First-principles data

* Re2AlGaSi2 (P21/m), 2 + 2 superlattice: r2SCAN avg. distance from Ga to its 14 NNs 2.828 Å, avg. distance from Al to its 14 NNs 2.822 Å